TiAl in P4/mmm, interstitial O, most stable site, O next to 1 Al and 4 Ti, O taken from H2O with release of H2 by PBEsol on rescaled r2SCAN geometries (remark: not checked against measurements; run without spin, though r2SCAN would give the crystal moments) -> E_sol (no ZPE) -1.09 eV, ΔE_sol (with r2SCAN ZPE correction) -1.31 eV
ZrCl4 adsorbed on a freestanding MoS2 monolayer with one S vacancy per 16 top-layer S sites, coverage 0.72 per nm², intact by rev-vdW-DF2//r2SCAN+rVV10 (remark: not checked against measurements) -> adsorption energy, negative when adsorption is favourable -0.49 eV
underdense amorphous InGaZnO4 of density 4.75 g/cm³, In atom (bonded to 5 O; 3.34 Å from the defect) at an O vacancy holding two H (charge 0; as two H on metals; the missing O was bonded to 2 In and 1 Ga; nearest metals Ga at 1.9 Å, In at 2.3 Å, In at 2.3 Å, In at 3.5 Å and Zn at 4.0 Å) by r²SCAN (remark: not checked against measurements; a learned potential made the glass; with the core hole its sign may differ) -> initial-state In 1s core-level binding energy shift relative to the In average in the defect-free film 0.24 eV, initial-state ΔBE(In 1s) vs. the same atom without the defect 0.21 eV
SiCl4 adsorbed on bare amorphous HfO2, coverage 0.84 per nm², intact by ωB97M-V//r2SCAN+rVV10 (remark: not checked against measurements; one small patch, and a learned potential made the glass; at best metastable, as a reacted form is lower in r2SCAN+rVV10) -> adsorption energy, negative when adsorption is favourable -1.62 eV
carbon in Fd-3m, No. 227, under a constant hydrostatic pressure of 8 GPa, in tension along [111], other stresses relaxed, stress and strain counted from the hydrostatic state by r²SCAN -> transverse strain perpendicular to the loading direction and to [1-10] at 13.2% tensile strain -0.5 %, transverse strain perpendicular to the loading direction and to [1-10] at 13.8% tensile strain -0.6 %, transverse strain perpendicular to the loading direction and to [1-10] at 14.4% tensile strain -0.6 %, transverse strain perpendicular to the loading direction and to [1-10] at 15% tensile strain -0.7 %
Mo(110) (clean surface), reaction [C2H5O]* + Ru(tmm)(CO)3 → [C2H5O]Ru(tmm)(CO)2* + CO (Ru(tmm)(CO)3 = tricarbonyl(trimethylenemethane)ruthenium) at a full inhibitor layer of ethanol (bound by EtOH → C2H5O* + ½ H2; 5.9 per nm²), 1.54 nm² cell, gas at 10 Pa by transition-state theory on rev-vdW-DF2//r2SCAN+rVV10 (remark: not checked against measurements; from a constrained structure, not a true saddle; with estimated vibrations) -> log10 of the rate constant from the adsorbed state in s⁻¹ at 250 °C -17.4
Sb single atom on divacancy-defective freestanding h-BN monolayer, at the transition state for passing through by r2SCAN+rVV10 -> atom–sheet distance, measured from the sheet's mid-plane 0.00 angstrom, Bader charge on the Sb atom 1.12 e, atomic moment of antimony by Hirshfeld analysis 0.47 μ_B, total spin magnetic moment 1 μ_B, shortest antimony–nitrogen distance 2.04 angstrom, shortest antimony–boron distance 2.12 angstrom
a-InZnO (In:Zn = 2:1), O atom (bonded to 4 In at 2.10 to 2.27 Å), defect-free, quenched sample 1 by r2SCAN with semicore states (remark: such values missed their lab check; a learned potential made the glass) -> ¹⁷O quadrupole coupling constant (C_Q) -1.81 MHz
W(110) (clean surface), reaction [C5H14NSi]* + SiH2I2 → I* + [C5H14NSi]SiH2I* at a full inhibitor layer of (dimethylamino)trimethylsilane (bound by SiMe3(NMe2) → SiC5H14N* + ½ H2; 2.0 per nm²), 1.48 nm² cell by r2SCAN+rVV10 (remark: not checked against measurements; a product has no bond to the surface, and might desorb; other bonds change too) -> reaction energy from the separated reactants to the adsorbed products -2.15 eV
the reaction CNH2* → CNH* + H* on Si-terminated ZrSi2(021) (axes c < a < b) by harmonic transition-state theory on r2SCAN+rVV10//rev-vdW-DF2 (remark: the same calculation in rev-vdW-DF2 missed its lab check on barriers) -> log10 of the forward rate coefficient in s⁻¹ at 200 °C 6.3, log10 of the forward rate coefficient in s⁻¹ at 300 °C 7.5, log10 of the forward rate coefficient in s⁻¹ at 400 °C 8.4, log10 kb (s⁻¹ per site, unit coverages) at 300 °C 3.0
CH3NHC on the (111) surface of rhodium by r2SCAN+rVV10//rev-vdW-DF2 (remark: the same calculation in rev-vdW-DF2 missed its lab check; the slab's lower magnetic state isn't used) -> formation energy taking CH4(g), NH3(g) and H2(g) as reference states 1.45 eV
wurtzite AlN with 4.17% Cr on the cation sublattice, stress-free, one quasi-random Al46Cr2N48 cell by r²SCAN (remark: the same calculation in r2SCAN+rVV10 missed its lab check) -> kt2 (electromechanical coupling) 7.6 %
monoclinic gallium sesquioxide, C incorporated on the O sublattice, on the 4i site with 3 Ga neighbours at a mean 1.87 Å by r2SCAN with HSE06 band edges (remark: a further charge may be stable) -> highest stable charge state 4 e, minimum stable charge state -1 e
CH2C(CH2)N adsorbed on Cu(111) by rev-vdW-DF2 -> Bader charge on the adsorbate (net) -0.95 e, Δφ on adsorption at 0.9 nm² per adsorbate -0.35 eV, upper end of the adsorbate's harmonic vibrational spectrum 3084 cm-1
CHNH on the Si/Ti-terminated (0001) surface of Ti5Si3 by rev-vdW-DF2 (remark: the program warned about an electronic state) -> shortest C–Si bond length between adsorbate and surface 1.93 angstrom, shortest C–Ti bond length between adsorbate and surface 2.23 angstrom, shortest N–Ti bond length between adsorbate and surface 2.13 angstrom, C–H bond length in the adsorbate 1.10 angstrom, C–N bond length in the adsorbate 1.42 angstrom, N–H bond length in the adsorbate 1.03 angstrom
amorphous indium gallium zinc oxide with an atomic ratio of In:Ga:Zn = 1:1:4, O atom (neighbours Ga at 1.83 Å (which has 4 O), Ga at 1.85 Å (3 O), Zn at 1.97 Å (4 O); 2.92 Å from the defect) at an O vacancy (charge +1; the missing O was bonded to 1 In, 1 Ga and 2 Zn; nearest metals Ga at 1.8 Å, Zn at 2.0 Å, In at 2.5 Å, Zn at 2.6 Å and Ga at 3.2 Å) by LAK on r2SCAN geometries (remark: not checked against measurements; a learned potential made the glass; this form is never the stable one in HSE06) -> isotropic ¹⁷O hyperfine constant a_iso -29.1 MHz, smallest-magnitude ¹⁷O A-tensor principal component -17.7 MHz, principal value of A(¹⁷O) with the second-largest magnitude -17.9 MHz, principal value of A(¹⁷O) with the largest magnitude -51.6 MHz
Ru(0001), with a quarter layer of O in hcp hollows (2×2), C atom (bonded to H, 2 C and Mg; one of 5 alike) of intact adsorbed MgCp2, coverage 0.99 per nm² by RPBE ΔSCF on r2SCAN+rVV10 geometries (remark: its lab check passed, but had no case like this; partly dissociated, with a bond stretched by over 18%) -> BE(C 1s) relative to the Fermi edge with single-line experimental calibration 284.18 eV
gas-phase reaction Si(CH3)2(N(CH3)2)2 + cyclo[NHSiH2NHSiH2] → Si(CH3)2(N(CH3)2)(NHSiH2NHSiH2N(CH3)2), second reactant: a molecular model of a silazane ring of two Si; surface modeled: silicon nitride by PBE0-D3(BJ)//ωB97X-D3(BJ) (remark: not checked against measurements; a structure keeps a stray imaginary mode) -> activation enthalpy ΔH‡ at 298 K for the singlet pathway from isolated reactants 39.3 kJ mol⁻¹
molecular N2 at an interstitial site in a-Ga-Zn-O (Ga:Zn atomic ratio 1:2), at a site beside a void where it rests at charge 0 as an N2 molecule, with N bonded to no metal, and N bonded to Zn at 2.47 Å, Fermi level at the conduction band minimum, against N2 gas by HISS (remark: a learned potential made the glass; not checked against measurements; without dispersion; one site in one model) -> charged-state formation energy (q = 0) 0.83 eV
a-SiO2 with an OH site density of 4.1 sites/nm², inhibitor layer of butylamine (bound by BuNH2 + OH* → C4H10N* + H2O), 1.45 nm² cell by ωB97M-V//r2SCAN+rVV10 (remark: r2SCAN+rVV10 missed its lab check on layers' densities and losses; one patch of a glass that a learned potential made; the full layer is unfavourable at 200 °C and 100 Pa; the slab has a lower form; this layer may not form) -> differential reaction energy per molecule between coverages of 2.8 and 3.4 nm⁻² 0.22 eV, differential reaction energy per molecule between coverages of 3.4 and 4.1 nm⁻² 0.77 eV
rock salt AlN with Zn on 4.17% of the cation sites and Hf on 4.17% of the cation sites, stress-free, one quasi-random Al44Zn2Hf2N48 cell by r2SCAN+rVV10 -> effective CN of N 5.9, average bond distance of N to its bonded neighbors 2.035 angstrom
TaPd in P4/nmm, No. 129 by PBEsol + Boltzmann transport with electron-phonon scattering (remark: the same calculation in r2SCAN missed its lab check on Hall coefficients for a constant mean free path; so anisotropic that a polycrystal's value can lie far from the mean) -> 295 K ordinary Hall coeff. (low field, B along a, − for electrons, + for holes) 2.84 ×10⁻¹⁰ m³/C, 295 K low-field ordinary Hall coefficient (B along c, electrons negative, holes positive) 0.079 ×10⁻¹⁰ m³/C, directional mean of the ordinary Hall coefficient for ωcτ ≪ 1 at 295 K (RH < 0 for electrons) 1.92 ×10⁻¹⁰ m³/C, phonon-limited μH at 295 K (from directional averages) 13 cm²/Vs
wurtzite GaN with Sc on 50% of the cation sites, with the dopants filling adjacent basal planes in turn, stress-free, Ga24Sc24N48 cell, single domain by r2SCAN+rVV10 (remark: not checked against measurements) -> piezoelectric modulus e33 1.21 C m⁻², piezoelectric modulus e31 -0.39 C m⁻², piezoelectric modulus e15 -0.31 C m⁻², e31,f -0.99 C m⁻²
clean α-Al2O3(0001) slab, surface Al atom (bonded to 3 O, and to O of the adsorbate; 0.3 Å above the adsorbate-free surface's top heavy atom) beside intact adsorbed H2O, coverage 0.73 per nm² by HSE06 ΔSCF on r2SCAN+rVV10 geometries -> ΔEB(Al 2p3/2) relative to the substrate line 0.16 eV